Computed values

HSE03 predicts that the (001) surface of Zr2In (space group C2/m) (13.8 Å film) has a computed bandgap of 0.00 eV. HSE06 hybrid DFT gives the (11-20) surface of Ni2SnSb (space group P-6m2) (5.9 Å film) a computed bandgap of 0.00 eV.